Calculated properties

Task: estimate the ωB97X-D3(BJ) result for the transition state of the gas-phase protolysis Ta((CH3)3CN)(N(CH3)2)3 + CH3OH → Ta((CH3)3CN)(N(CH3)2)2(CH3O) + HN(CH3)2 (on the singlet surface).
Answer: forming H–N bond length 1.38 Å and Mayer bond order of the forming H-N bond 0.34